Relaxed structures from a DFT study of an O vacancy near the interface of amorphous Al2O3 on ZnO(11-20)

They can include metastable forms and reference structures, such as a clean host or a free molecule. Learned potentials proposed many of the starting structures, and made any amorphous part.

A periodic cell (Al50O138Zn64), relaxed in r2SCAN:
252
Lattice="11.2082 0 0 0 10.4233 0 0 0 24.4161" pbc="T T T"
Zn 7.595 2.69 0.331
O 3.925 7.171 0.523
O 9.603 1.686 0.615
O 7.537 4.6 0.686
Zn 3.828 5.153 0.658
O 3.799 2.077 0.845
Zn 1.864 2.617 0.788
O 1.866 4.627 0.755
Zn 1.937 7.927 0.829
O 2.079 9.817 0.801
Zn 9.357 10.159 0.792
O 9.479 7.25 0.896
Zn 3.819 0.072 0.973
Zn 9.28 5.265 0.973
Zn 7.768 8.274 1.079
O 6.784 1.976 2.149
Zn 6.656 5.223 2.246
Zn 7.026 10.413 2.176
Zn 10.356 2.487 2.267
O 4.756 4.609 2.283
O 6.707 7.192 2.349
Zn 4.875 7.837 2.271
O 5.014 9.817 2.309
O 1.06 1.971 2.391
Zn 4.959 2.635 2.386
O 10.408 4.488 2.369
O 10.502 9.76 2.419
Zn 1.112 10.408 2.36
Zn 1.027 5.198 2.495
O 1.144 7.151 2.462
Zn 10.498 7.809 2.473
Zn 7.629 2.567 3.84
O 9.498 1.94 3.943
O 3.95 1.957 3.929
O 7.591 4.548 3.898
Zn 3.9 5.217 3.945
O 3.946 7.196 3.893
Zn 4.009 10.396 3.936
Zn 2.071 2.556 3.982
O 2.051 4.537 4.007
Zn 9.462 5.136 4.002
O 9.501 7.115 4.022
Zn 2.085 7.834 4.04
Zn 7.64 7.805 3.987
O 2.122 9.802 3.982
O 7.663 9.777 4.004
Zn 9.523 10.379 3.999
O 6.728 1.958 5.512
Zn 10.459 2.545 5.549
Zn 6.712 5.163 5.532
O 1.127 1.936 5.593
Zn 4.865 2.582 5.561
O 10.454 4.524 5.589
O 4.833 4.56 5.55
Zn 1.106 5.165 5.621
O 1.13 7.144 5.622
O 6.72 7.138 5.6
Zn 4.865 7.779 5.553
Zn 10.461 7.764 5.609
O 10.485 9.742 5.61
O 4.872 9.752 5.57
Zn 1.137 10.38 5.583
Zn 6.733 10.402 5.582
Zn 7.683 2.541 7.129
O 7.662 4.519 7.134
O 3.933 1.931 7.166
O 9.547 1.906 7.184
Zn 2.062 2.551 7.212
O 2.051 4.529 7.224
Zn 9.531 5.136 7.221
Zn 3.912 5.165 7.179
O 3.928 7.141 7.173
O 9.53 7.114 7.221
Zn 2.06 7.766 7.243
Zn 7.666 7.758 7.208
O 2.06 9.741 7.205
O 7.677 9.73 7.181
Zn 9.541 10.348 7.232
Zn 3.922 10.375 7.166
Zn 6.726 5.144 8.736
O 6.763 1.899 8.763
Zn 4.903 2.547 8.762
Zn 10.486 2.504 8.801
O 4.857 4.526 8.791
O 10.469 4.483 8.829
O 6.737 7.118 8.848
Zn 10.481 7.738 8.816
Zn 4.873 7.761 8.785
O 4.873 9.733 8.764
Zn 6.747 10.341 8.796
Zn 1.117 10.363 8.816
O 1.159 1.921 8.852
Zn 1.121 5.123 8.854
O 1.141 7.106 8.868
O 10.472 9.712 8.858
Zn 7.736 2.501 10.348
O 7.68 4.478 10.302
Zn 3.901 10.369 10.344
O 9.592 1.818 10.43
O 3.992 1.929 10.381
Zn 3.921 5.13 10.404
O 3.959 7.109 10.408
O 9.565 7.056 10.417
O 2.053 9.703 10.398
O 7.708 9.667 10.36
Zn 2.123 2.539 10.461
O 2.05 4.527 10.479
Zn 9.553 5.065 10.477
Zn 2.091 7.739 10.459
Zn 7.701 7.703 10.452
Zn 9.582 10.245 10.548
O 4.926 9.734 11.901
O 6.799 1.826 12.013
Zn 10.637 2.367 11.993
Zn 4.896 2.489 12.046
O 4.915 4.51 12.05
Zn 6.815 5.085 11.969
Zn 4.875 7.744 12.036
Zn 6.817 10.22 12.046
O 1.31 1.785 12.119
O 10.53 4.344 12.069
Zn 10.466 7.603 12.075
Zn 1.202 10.232 12.131
Zn 1.159 5.095 12.204
O 6.725 7.066 12.221
O 1.223 7.152 12.232
O 10.531 9.589 12.203
O 8.012 4.128 13.104
O 9.21 6.509 13.19
O 8.075 9.264 13.171
O 2.663 9.412 13.207
O 2.483 4.174 13.349
O 9.309 1.528 13.406
O 3.734 1.609 13.364
Al 7.764 2.444 13.397
O 3.761 6.784 13.386
Al 4.019 5.026 13.547
Al 4.156 10.322 13.482
Al 9.658 4.826 13.632
Al 7.845 7.565 13.564
Al 2.294 7.757 13.579
Al 2.177 2.413 13.703
Al 9.597 9.945 13.888
O 0.576 2.881 14.341
O 0.199 5.546 14.344
O 5.532 9.973 14.442
O 11.099 0.271 14.607
O 6.794 2.009 14.793
Al 10.397 1.958 14.835
O 4.914 4.235 14.827
O 9.947 8.345 14.817
O 9.506 3.708 15.063
O 1.365 8.116 15.096
Al 11.14 7.068 15.157
Al 1.26 4.347 15.308
O 7.506 7.365 15.323
Al 6.783 0.278 15.357
O 8.544 10.374 15.514
O 2.715 5.554 15.688
Al 0.977 9.857 15.715
O 2.421 0.357 15.756
O 2.498 3.006 15.787
Al 6.158 3.242 15.914
Al 3.782 4.165 16.233
O 6.844 4.891 16.236
O 4.937 7.715 16.304
Al 8.966 7.852 16.257
Al 6.292 6.561 16.405
O 10.123 1.835 16.602
O 10.263 6.673 16.636
Al 9.928 3.589 16.775
Al 3.152 1.54 16.851
O 4.659 2.688 16.885
O 0.319 4.379 16.864
O 6.305 0.12 17.035
Al 3.382 6.748 16.957
Al 9.433 0.215 17.083
O 11.052 9.736 17.201
O 7.28 2.795 17.325
O 4.496 5.386 17.471
Al 4.968 9.14 17.556
O 1.664 6.795 17.717
O 8.698 8.801 17.702
O 3.924 0.106 17.879
Al 7.4 4.614 17.904
Al 0.115 5.9 17.987
O 7.164 6.592 18.002
Al 6.998 1.31 18.187
O 9.172 4.451 18.156
O 2.11 1.649 18.423
O 3.783 7.928 18.36
O 8.639 0.764 18.608
Al 7.545 8.1 18.869
Al 11 9.022 18.856
O 2.787 4.181 18.978
O 6.072 9.082 19.046
Al 4.493 4.597 19.077
Al 2.274 7.665 19.122
Al 2.731 0.154 19.151
Al 1.302 3.078 19.16
O 6.236 4.215 19.231
O 10.623 7.29 19.155
O 1.542 9.256 19.277
O 10.85 2.376 19.437
O 0.354 4.736 19.396
O 6.208 1.518 19.848
Al 9.939 3.943 19.756
Al 9.635 1.254 20.107
O 10.311 9.936 20.21
O 8.595 2.78 20.308
Al 5.58 10.289 20.26
Al 6.93 3.165 20.506
O 2.098 6.668 20.483
O 8.107 7.772 20.512
O 3.805 10.318 20.611
Al 2.336 4.844 20.719
Al 9.736 6.965 20.69
O 4.217 4.931 20.832
O 1.766 3.073 20.935
O 9.465 5.222 20.927
O 6.475 9.68 21.627
O 6.869 4.408 21.816
O 10.973 7.707 21.793
O 1.32 0.166 22.032
O 10.057 1.143 21.988
Al 10.805 9.902 21.995
Al 1.5 7.112 22.128
Al 1.616 1.96 22.232
Al 5.32 5.148 22.185
Al 7.19 7.901 22.179
Al 3.064 10.116 22.296
O 1.794 5.312 22.394
O 5.545 6.927 22.442
Al 8.667 4.929 22.543
O 2.829 8.277 22.488
O 3.288 1.548 22.731
O 8.52 6.793 22.76
O 8.772 3.273 23.127
Al 6.202 10.241 23.282
Al 10.086 2.21 23.399
Al 4.351 7.902 23.381
O 0.644 2.682 23.544
O 4.61 4.176 23.509
O 10.11 9.261 23.534
O 4.488 9.721 23.503
O 6.108 1.552 23.601
O 10.288 5.3 23.625
Al 10.167 7.406 23.613
Al 4.534 2.406 23.671
Al 0.824 5.145 23.819
O 6.937 8.728 23.794
O 0.833 7.027 23.934

A periodic cell (Al50O138Zn64), relaxed in r2SCAN:
252
Lattice="11.2082 0 0 0 10.4233 0 0 0 24.4161" pbc="T T T"
Zn 7.592 2.689 0.33
O 3.924 7.169 0.53
O 9.593 1.682 0.616
O 7.532 4.597 0.691
Zn 3.826 5.151 0.664
O 3.798 2.076 0.85
Zn 1.864 2.616 0.789
O 1.864 4.627 0.76
Zn 1.937 7.928 0.83
O 2.082 9.818 0.8
Zn 9.353 10.155 0.79
O 9.475 7.248 0.897
Zn 3.821 0.071 0.976
Zn 9.276 5.263 0.971
Zn 7.766 8.272 1.081
O 6.78 1.973 2.149
Zn 6.653 5.222 2.249
Zn 7.024 10.411 2.176
Zn 10.352 2.486 2.263
O 4.754 4.607 2.289
O 6.704 7.191 2.349
Zn 4.873 7.835 2.274
O 5.013 9.814 2.313
O 1.055 1.969 2.389
Zn 4.958 2.635 2.389
O 10.405 4.486 2.368
O 10.5 9.757 2.417
Zn 1.11 10.407 2.355
Zn 1.023 5.197 2.496
O 1.142 7.15 2.462
Zn 10.496 7.807 2.471
Zn 7.625 2.566 3.837
O 9.492 1.938 3.937
O 3.946 1.956 3.93
O 7.587 4.546 3.901
Zn 3.896 5.217 3.949
O 3.943 7.195 3.896
Zn 4.006 10.395 3.936
Zn 2.068 2.556 3.974
O 2.048 4.537 4.008
Zn 9.457 5.135 3.999
O 9.498 7.114 4.02
Zn 2.082 7.834 4.038
Zn 7.637 7.804 3.986
O 2.12 9.801 3.978
O 7.661 9.775 4.005
Zn 9.52 10.377 3.994
O 6.722 1.958 5.509
Zn 10.453 2.545 5.539
Zn 6.708 5.163 5.533
O 1.119 1.934 5.581
Zn 4.861 2.583 5.558
O 10.449 4.524 5.588
O 4.829 4.561 5.555
Zn 1.101 5.167 5.618
O 1.127 7.145 5.621
O 6.716 7.137 5.6
Zn 4.862 7.779 5.553
Zn 10.457 7.764 5.606
O 10.481 9.74 5.606
O 4.869 9.752 5.57
Zn 1.132 10.379 5.575
Zn 6.729 10.401 5.58
Zn 7.675 2.542 7.125
O 7.657 4.519 7.138
O 3.926 1.933 7.163
O 9.537 1.905 7.171
Zn 2.057 2.555 7.189
O 2.047 4.531 7.222
Zn 9.525 5.136 7.218
Zn 3.909 5.167 7.184
O 3.926 7.143 7.174
O 9.527 7.113 7.218
Zn 2.058 7.767 7.238
Zn 7.662 7.758 7.206
O 2.056 9.741 7.197
O 7.672 9.73 7.181
Zn 9.536 10.348 7.224
Zn 3.917 10.376 7.162
Zn 6.721 5.147 8.738
O 1.145 1.918 8.821
O 6.752 1.9 8.757
Zn 10.473 2.507 8.783
Zn 4.898 2.552 8.754
O 4.851 4.529 8.798
O 10.465 4.484 8.828
Zn 1.116 5.13 8.848
O 6.735 7.12 8.848
Zn 10.478 7.738 8.811
Zn 4.871 7.764 8.784
O 4.868 9.736 8.761
Zn 6.742 10.341 8.794
Zn 1.111 10.36 8.805
O 1.138 7.11 8.865
O 10.467 9.711 8.851
Zn 7.715 2.505 10.344
O 7.675 4.481 10.306
Zn 3.901 10.377 10.341
O 9.566 1.812 10.4
O 3.988 1.939 10.38
Zn 2.123 2.557 10.396
Zn 3.925 5.133 10.42
O 3.962 7.112 10.408
O 9.564 7.058 10.415
O 2.056 9.702 10.384
O 7.695 9.666 10.362
O 2.047 4.539 10.474
Zn 9.548 5.068 10.476
Zn 2.096 7.737 10.453
Zn 7.698 7.703 10.452
Zn 9.569 10.239 10.536
O 4.918 9.735 11.898
O 1.268 1.784 12.035
O 6.799 1.828 12.019
Zn 10.592 2.366 11.955
Zn 4.903 2.504 12.044
Zn 6.817 5.087 11.98
Zn 4.881 7.744 12.034
O 10.537 4.338 12.064
O 4.917 4.52 12.069
Zn 10.468 7.605 12.072
Zn 1.196 10.215 12.109
Zn 6.81 10.219 12.055
Zn 1.158 5.112 12.207
O 6.732 7.069 12.223
O 1.226 7.161 12.233
O 10.53 9.592 12.188
O 8.022 4.125 13.104
O 9.218 6.501 13.181
O 8.085 9.266 13.166
O 2.653 9.423 13.21
O 3.703 1.61 13.333
O 2.495 4.162 13.321
O 9.327 1.526 13.402
Al 7.777 2.442 13.401
O 3.766 6.791 13.381
Al 2.137 2.416 13.53
Al 4.149 10.328 13.477
Al 9.67 4.823 13.628
Al 4.013 5.032 13.58
Al 7.86 7.566 13.56
Al 2.299 7.762 13.584
Al 9.613 9.943 13.881
O 0.218 5.529 14.344
O 0.637 2.85 14.357
O 5.538 9.992 14.425
O 11.12 0.264 14.6
O 6.817 2.005 14.798
Al 10.429 1.952 14.832
O 4.909 4.206 14.837
O 9.968 8.338 14.79
O 9.533 3.688 15.044
O 1.379 8.113 15.103
Al 11.157 7.057 15.155
Al 1.278 4.321 15.347
O 7.526 7.375 15.32
Al 6.793 0.273 15.355
O 8.556 10.351 15.513
O 2.748 5.562 15.649
Al 0.995 9.859 15.725
O 2.442 0.344 15.812
Al 6.164 3.236 15.916
O 2.461 3.052 15.985
O 6.839 4.896 16.235
Al 8.987 7.884 16.243
Al 3.795 4.161 16.268
O 4.953 7.716 16.304
Al 6.317 6.576 16.402
O 10.127 1.83 16.594
O 10.267 6.692 16.631
Al 9.91 3.583 16.773
Al 3.148 1.557 16.895
O 4.692 2.674 16.893
O 0.283 4.397 16.859
Al 3.389 6.749 16.944
O 6.315 0.115 17.03
Al 9.435 0.217 17.087
O 11.051 9.732 17.199
O 7.303 2.801 17.321
O 4.481 5.386 17.491
Al 4.969 9.146 17.56
O 1.668 6.771 17.709
O 8.703 8.802 17.706
O 3.954 0.122 17.926
Al 7.396 4.622 17.908
Al 0.105 5.897 17.985
O 7.164 6.59 18.008
Al 6.995 1.316 18.183
O 9.167 4.457 18.157
O 3.771 7.937 18.342
O 2.11 1.632 18.475
O 8.638 0.768 18.607
Al 7.55 8.099 18.87
Al 11 9.02 18.856
O 2.791 4.17 19.011
O 6.074 9.074 19.047
Al 4.492 4.598 19.096
Al 2.269 7.649 19.113
Al 2.735 0.136 19.174
Al 1.304 3.072 19.181
O 6.236 4.212 19.234
O 10.625 7.288 19.154
O 1.541 9.24 19.279
O 10.847 2.375 19.437
O 0.351 4.733 19.393
O 6.209 1.518 19.847
Al 9.938 3.943 19.754
Al 9.634 1.254 20.108
O 10.31 9.935 20.209
O 8.595 2.78 20.312
Al 5.577 10.286 20.255
Al 6.931 3.162 20.509
O 2.103 6.664 20.486
O 8.112 7.771 20.513
O 3.808 10.303 20.633
Al 2.342 4.841 20.736
Al 9.74 6.963 20.689
O 4.224 4.936 20.85
O 9.466 5.222 20.927
O 1.749 3.08 20.96
O 6.474 9.679 21.624
O 6.873 4.406 21.819
O 10.975 7.707 21.793
O 1.319 0.159 22.037
O 10.056 1.141 21.99
Al 10.803 9.899 21.994
Al 1.501 7.114 22.129
Al 1.612 1.952 22.242
Al 5.329 5.148 22.198
Al 7.195 7.904 22.179
Al 3.064 10.111 22.309
O 1.802 5.319 22.407
Al 8.67 4.927 22.54
O 5.551 6.927 22.454
O 2.83 8.273 22.5
O 3.286 1.544 22.739
O 8.521 6.79 22.762
O 8.774 3.274 23.131
Al 6.203 10.241 23.278
Al 10.084 2.205 23.402
Al 4.352 7.899 23.387
O 4.615 4.174 23.519
O 10.107 9.26 23.534
O 4.492 9.716 23.512
O 6.107 1.551 23.602
O 0.641 2.668 23.557
O 10.289 5.299 23.626
Al 10.164 7.405 23.614
Al 4.534 2.404 23.676
Al 0.824 5.154 23.827
O 6.951 8.735 23.791
O 0.829 7.031 23.938

A periodic cell (Al50O138Zn64, charge +1, net moment 1 μB), relaxed in r2SCAN:
252
Lattice="11.2082 0 0 0 10.4233 0 0 0 24.4161" pbc="T T T"
Zn 7.477 2.807 0.287
O 3.872 7.187 0.52
O 9.658 1.597 0.58
Zn 9.984 10.124 0.596
O 7.519 4.741 0.682
Zn 3.781 5.174 0.656
Zn 7.661 7.568 0.663
O 3.767 2.088 0.843
Zn 1.834 2.625 0.82
O 1.846 4.611 0.756
Zn 1.89 7.911 0.835
O 1.941 9.82 0.78
Zn 3.682 0.092 0.938
Zn 9.347 5.202 0.949
O 9.558 7.251 0.859
O 6.743 2.047 2.097
Zn 10.331 2.455 2.259
O 4.713 4.64 2.284
Zn 6.605 5.2 2.298
O 6.662 7.21 2.254
Zn 4.802 7.804 2.27
O 4.854 9.796 2.29
O 1.031 1.936 2.397
Zn 4.87 2.688 2.4
O 10.402 4.45 2.365
O 10.435 9.72 2.396
Zn 1.092 10.385 2.434
Zn 6.586 0.183 2.529
Zn 1.021 5.184 2.498
O 1.126 7.136 2.469
Zn 10.481 7.756 2.505
O 3.92 1.936 3.923
O 9.459 1.919 3.918
Zn 7.622 2.607 3.854
O 7.571 4.565 3.897
O 3.924 7.182 3.899
Zn 7.605 7.754 3.925
O 7.615 9.744 3.875
Zn 2.035 2.548 4
O 2.026 4.519 4.01
Zn 9.456 5.116 4.011
Zn 3.866 5.208 3.983
O 9.459 7.095 4.012
O 2.051 9.755 4.011
Zn 3.896 10.384 3.995
Zn 9.481 10.376 3.997
Zn 2.056 7.784 4.074
O 6.714 1.912 5.467
Zn 10.431 2.521 5.545
O 4.863 9.735 5.548
O 1.092 1.903 5.584
Zn 4.852 2.558 5.566
O 4.821 4.533 5.553
O 10.429 4.496 5.583
Zn 1.08 5.138 5.641
Zn 6.688 5.162 5.557
O 1.092 7.114 5.636
O 6.708 7.138 5.557
Zn 10.427 7.733 5.619
Zn 4.845 7.761 5.567
O 10.427 9.712 5.576
Zn 1.078 10.353 5.626
Zn 6.726 10.359 5.579
Zn 7.655 2.513 7.114
O 7.642 4.489 7.128
O 7.662 9.698 7.148
O 3.917 1.903 7.154
O 9.517 1.877 7.162
Zn 2.048 2.528 7.194
O 2.039 4.502 7.224
Zn 3.899 5.14 7.195
Zn 9.511 5.105 7.23
O 3.915 7.116 7.171
O 9.508 7.082 7.22
Zn 7.649 7.723 7.198
O 2.047 9.71 7.198
Zn 3.908 10.349 7.17
Zn 9.523 10.324 7.236
Zn 2.046 7.736 7.253
O 6.745 1.871 8.742
Zn 6.715 5.121 8.744
O 1.135 1.891 8.815
Zn 4.891 2.529 8.751
Zn 10.464 2.482 8.776
O 4.846 4.504 8.798
O 10.46 4.458 8.826
O 6.731 7.096 8.836
Zn 4.865 7.738 8.787
Zn 10.471 7.709 8.814
O 4.867 9.71 8.752
O 10.462 9.684 8.839
Zn 1.108 10.335 8.817
Zn 6.739 10.313 8.785
Zn 1.11 5.106 8.858
O 1.131 7.086 8.874
Zn 7.707 2.486 10.331
O 7.674 4.462 10.304
O 7.695 9.645 10.347
Zn 3.906 10.359 10.339
O 9.556 1.791 10.39
O 3.988 1.921 10.376
Zn 2.124 2.545 10.377
Zn 3.926 5.117 10.425
O 9.562 7.039 10.418
O 3.965 7.095 10.41
Zn 7.696 7.681 10.446
O 2.062 9.683 10.384
O 2.048 4.523 10.478
Zn 9.547 5.049 10.476
Zn 2.099 7.718 10.456
Zn 9.567 10.22 10.529
Zn 10.585 2.358 11.934
O 4.926 9.727 11.896
O 1.261 1.78 12.015
O 6.805 1.818 12.016
Zn 4.91 2.498 12.036
Zn 6.823 5.08 11.981
Zn 4.894 7.736 12.031
Zn 6.818 10.21 12.044
O 10.543 4.329 12.063
O 4.925 4.513 12.069
Zn 10.475 7.6 12.064
Zn 1.203 10.208 12.104
Zn 1.163 5.112 12.21
O 6.746 7.063 12.228
O 1.233 7.159 12.237
O 10.536 9.589 12.177
O 8.03 4.121 13.105
O 9.233 6.503 13.194
O 8.093 9.274 13.167
O 2.657 9.429 13.217
O 3.703 1.608 13.324
O 2.507 4.164 13.322
O 9.34 1.523 13.403
Al 7.787 2.436 13.393
O 3.781 6.793 13.381
Al 2.139 2.419 13.482
Al 4.159 10.328 13.472
Al 9.678 4.821 13.622
Al 4.026 5.033 13.58
Al 7.873 7.572 13.562
Al 2.314 7.762 13.581
Al 9.632 9.95 13.864
O 0.238 5.522 14.339
O 0.674 2.842 14.368
O 5.542 9.996 14.427
O 11.142 0.272 14.589
O 6.839 2.003 14.802
Al 10.453 1.959 14.824
O 4.926 4.205 14.835
O 9.991 8.353 14.773
O 9.557 3.691 15.037
Al 11.165 7.059 15.127
O 1.394 8.111 15.101
Al 6.807 0.268 15.346
Al 1.304 4.32 15.344
O 7.549 7.4 15.33
O 8.57 10.336 15.522
O 2.774 5.569 15.642
Al 1.021 9.863 15.708
O 2.471 0.333 15.854
Al 6.184 3.248 15.903
O 2.474 3.073 16.038
O 6.856 4.914 16.232
Al 9.016 7.925 16.234
Al 3.819 4.173 16.269
O 4.977 7.734 16.307
Al 6.343 6.597 16.406
O 10.14 1.843 16.59
O 10.283 6.705 16.612
Al 9.921 3.595 16.763
Al 3.168 1.578 16.904
O 4.72 2.686 16.899
O 0.3 4.399 16.863
Al 3.409 6.768 16.927
O 6.333 0.111 17.028
Al 9.449 0.24 17.076
O 11.064 9.753 17.179
O 7.317 2.816 17.321
O 4.503 5.408 17.487
Al 4.988 9.165 17.556
O 1.693 6.78 17.7
O 8.739 8.808 17.731
Al 7.406 4.633 17.901
Al 0.13 5.909 17.949
O 4 0.155 17.968
O 7.177 6.598 18.029
Al 6.991 1.33 18.168
O 9.175 4.467 18.154
O 3.782 7.965 18.335
O 2.119 1.65 18.484
O 8.64 0.79 18.599
Al 11.012 9.043 18.817
Al 7.572 8.108 18.881
O 2.811 4.2 19.013
Al 4.513 4.634 19.087
O 10.657 7.311 19.106
Al 2.281 7.664 19.1
O 6.095 9.079 19.061
Al 2.741 0.153 19.169
Al 1.311 3.103 19.158
O 6.248 4.226 19.236
O 1.547 9.255 19.28
O 10.851 2.405 19.441
O 0.345 4.769 19.396
Al 9.937 3.97 19.748
O 6.224 1.524 19.855
Al 9.626 1.286 20.075
O 10.328 9.96 20.186
Al 5.57 10.297 20.239
O 8.6 2.804 20.337
Al 6.927 3.175 20.501
O 2.127 6.68 20.479
O 8.157 7.796 20.547
Al 9.781 6.947 20.595
O 3.809 10.324 20.642
Al 2.376 4.862 20.715
O 4.256 4.997 20.846
O 1.765 3.111 20.939
O 9.411 5.248 20.924
O 6.44 9.678 21.645
O 6.865 4.424 21.83
O 10.965 7.561 21.77
Al 10.834 9.975 21.923
O 1.317 0.223 22.021
O 10.036 1.17 21.988
Al 1.507 7.085 22.117
Al 1.612 2.013 22.23
Al 5.337 5.203 22.211
Al 7.221 8.002 22.185
Al 3.054 10.146 22.289
O 1.856 5.304 22.397
Al 8.607 4.95 22.531
O 5.576 7.002 22.538
O 2.786 8.315 22.486
O 3.271 1.57 22.747
O 8.395 6.795 22.907
O 8.732 3.309 23.203
Al 6.185 10.299 23.283
Al 10.059 2.243 23.389
Al 4.275 7.919 23.38
O 10.216 9.191 23.412
O 0.613 2.787 23.517
O 4.62 4.212 23.526
O 4.492 9.722 23.53
O 6.081 1.603 23.599
O 10.284 5.307 23.568
Al 10.234 7.318 23.553
Al 4.505 2.446 23.676
Al 0.828 5.058 23.771
O 0.856 6.976 23.919
O 7.165 8.967 23.866
